Calculated properties

- C₁₀H₄Br₄N₂ (Cc), P = 4 GPa: HSE06+D3(BJ) conduction-band effective mass 2.08 m0
- C₁₂H₄F₄Cl₂O₂ (P1̄): rVV10 (remark: doubtful) conduction-band effective mass 2.05 m0